Sr2UO5 (P21/c): theory against experiment

### Formation energy
| source | value | notes |
|---|---|---|
| r2SCAN | -3.401 eV/atom | calculated |
| lab | -2635.6 kJ/mol, or -3.4145 eV/atom | formation enthalpy, 298.15 K, solution calorimetry |
| lab | -2635.6 kJ/mol, or -3.4145 eV/atom | formation enthalpy, 298 K |
| lab | -2632.9 kJ/mol, or -3.411 eV/atom | formation enthalpy, 298 K, solution calorimetry |

### Density
| source | value | notes |
|---|---|---|
| r2SCAN | 6.3 g/cm³ | calculated |
| lab | 6.08 g/cm³ | 294.65 K |